Computed values

We ran r²SCAN on Sc6SiC in P2/m and found that its average nearest-neighbor distance at the 6-coordinate Si site is 2.660 Å.